Calculated properties

[r2SCAN ΔSCF on HSE06 geometries] SiO2 on the polar faces of 4H-SiC, Si atom (bonded to 3 O at 1.62 to 1.65 Å; 1.4 Å from the defect's centre; 3.1 Å into the amorphous SiO2 from the interface at the C face (000-1) of 4H-SiC) at an O vacancy (charge 0; 3.8 Å into the amorphous SiO2 from the interface at the C face (000-1) of 4H-SiC) in a stack (remark: atoms' shifts narrowly missed their lab check; one small model of the interface; the frozen core made Si's shifts 12% too large in test molecules): EB(Si 2p, with defect) − EB(Si 2p, same atom without defect) = -0.71 eV
[detailed balance with unit sticking on rev-vdW-DF2] SiFI3 adsorbed on Si-terminated PtSi(011) (axes b < a < c) (remark: this method missed its lab check on binding energies; a pose with a barely broken bond is lower; some starts fell apart, so it may be short-lived): log10 of the rate constant for desorption in s⁻¹ at 200 °C = 11.2, log10 of the rate constant for desorption in s⁻¹ at 300 °C = 12.2, log10 of the rate constant for desorption in s⁻¹ at 400 °C = 12.9